Simulation summary

| Formula | Symmetry | Case | measured | Functional | Result |
|---|---|---|---|---|---|
| ZnNi3O2(SeO3)2 | R-3m | - | - | r2SCAN+U | bulk modulus B 101 GPa |
| NaMg4Ag3Sb4 (sodium magnesium silver antimonide) | P-43m | - | - | DFT-HSE06 | calculated minimum direct band gap 0.50 eV |
| Sr2Te5Cl2 | Cmcm | - | - | DFT-r2SCAN | spectral width of the transparent region above the lowest plasmon frequency 0.00 eV; width of the photon-energy interval showing hyperbolic behaviour 3.38 eV; CIELAB chroma 5; CIE 1976 lightness (L*) 86; a* value -2; b* (yellowness/blueness) 4 |
| Sb2PTeI | R3m | - | - | rev-vdW-DF2 | magnetic moment 0.0 μ_B/atom |
| CoSc3O6 (cobalt scandium oxide) | R-3 | - | - | DFT-HSE06 | calculated E_g 4.5 eV |
| RbCuO | Cmcm | - | - | r2SCAN+U | shear modulus 9 GPa; modulus of elasticity in tension 25 GPa |
| SrGaO3 (strontium gallium oxide) | Pm-3m | - | - | DFT-r2SCAN | largest site-resolved magnetic moment 0.32 μ_B; magnetization 0.20 T; spin polarization ratio at the Fermi energy (absolute value) 100 %; energy of the lowest non-ferromagnetic order relative to the ferromagnetic state 8 meV per magnetic atom |
| NiAs-type vanadium monotelluride | - | - | - | DFT-r2SCAN | largest site-resolved magnetic moment 2.55 μ_B; magnetization 0.00 T; energy of the lowest non-ferromagnetic order relative to the ferromagnetic state -149 meV per magnetic atom |
| gallium arsenide | - | - | refractive index 3.4 (at 1360 nm) | HSE06+D3, of the electrons alone, at long wavelengths | optical anisotropy Δn 0.000; index of refraction 3.241 |
| Mg5Al6O14 (magnesium aluminum oxide) | P-1 | - | - | DFT-HSE06 | calculated minimum direct band gap 6.73 eV |
| InMg2SbTe2 (10-10) | P3m1 | - | - | r2SCAN+rVV10 | surface energy γ 0.6 J m-2 |
| Ag2MgGeTe4 | I-4 | temperature: 300 | - | DFT-r2SCAN | lattice thermal conductivity along [001] at 300 K obtained by solving the BTE with r2SCAN force constants 1.06 W m-1 K-1 |